According to r2SCAN with HSE06 band edges, the S vacancy (V_S) in Ca(SCN)2 (calcium thiocyanate) (space group C2/c) (μi fixed by the host's decomposition phases) (remark: further charges may be stable) has a defect formation energy of the 0 charge state for EF at the valence band edge of 1.49 eV.
At the r2SCAN level, a (10-11)-oriented surface of Fe17Y2C3 (space group R-3m) (terminated by 2 Fe, with YFe2 beneath) shows a work function of 3.82 eV.
At the HSE06 level, Hf on Er's site in ErPO4 (space group I41/amd) (remark: 4f levels left out) shows a (+/0) donor level above the valence band of 5.95 eV, a (+/0) donor level below the conduction band of 2.13 eV, a (2-/3-) triple acceptor level above the valence band of 7.28 eV and a (2-/3-) triple acceptor level below the conduction band of 0.80 eV.
According to HSE06, the F–Zr complex (F_O–Zr_Al) in corundum (aluminum oxide) (remark: another spin is within 0.1 eV) has a total magnetization for charge state q = 0 of 0 μB.
According to HSE06, Al on Ge's site next to B on Ge's site in diamond-cubic Ge (space group Fd-3m) has a binding energy Eb (isolated defects minus complex) for EF at the VBM of -0.23 eV, a binding energy Eb (isolated defects minus complex) for EF at midgap of -0.23 eV, a binding energy Eb (isolated defects minus complex) for EF at the CBM of -0.23 eV and a binding energy Eb (isolated defects minus complex) for neutral defects of -0.23 eV.
According to r2SCAN with HSE06 band edges, the Ge vacancy (V_Ge) in ZnCdGe2P4 (space group I-4) (crystallographic site 2d, (x, y, z) = (0, 0.5, 0.75)) has a number of unpaired electrons in the +2 charge state of 0.00, a number of unpaired electrons in the 0 charge state of 0.00, a number of unpaired electrons in the -2 charge state of 0.00, a number of unpaired electrons in the -3 charge state of 1 and a number of unpaired electrons in the -4 charge state of 0.00.
According to r2SCAN with HSE06 band edges, O vacancy in Al4TiO8 (space group C2/m) (site 4i at 0.36 0 0.54) (remark: further charges may be stable) has a FWHM at room temperature of the luminescence from hole capture by a centre of charge +1 of 0.66 eV.
At the HSE06 level, a (1 1 0)-oriented surface of SnPb3Te4 (space group P4/mmm) (SnPb3Te4-terminated, with SnPb3Te4 beneath, from the bulk band edges) shows a CBM depth below vacuum of 3.62 eV.
According to HSE06, a (0 0 1)-oriented surface of Ca5Se4S (space group Immm) (terminated by a half layer of CaSe, with CaSe, CaSe and CaSe beneath, from the bulk band edges) has a CBM depth below vacuum of 2.31 eV.
According to r2SCAN, a (0 1 0)-oriented surface of SrSbF5 (space group Pbcm) (terminated by 2 F, with Sb beneath) has a F surface-atom displacement along the outward normal, referenced to the slab center of -0.17 angstrom.
At the r2SCAN with HSE06 band edges level, O vacancy in PbZrO3 (space group Amm2) (site 4e at 0.5 0.23 0.15) (remark: further charges may be stable; By its imaginary polar vibration the perfect crystal would distort at 0 K, and these numbers are for the undistorted form) shows a (2+/0) transition level above the valence band of 2.83 eV, a (2+/0) transition level below the conduction band of 0.86 eV, a (0/2-) transition level above the valence band of 3.48 eV and a (0/2-) transition level below the conduction band of 0.21 eV.
At the r2SCAN level, a (0 0 1)-oriented surface of Pt3Ge (space group C2/m) (Pt-terminated, with 2 Pt beneath and, on the other side, Ge-terminated, with 2 Pt beneath) shows a mean E_surf of 1.70 J m-2 and an average isotropic surface stress (positive = tensile) of 2.8 N/m.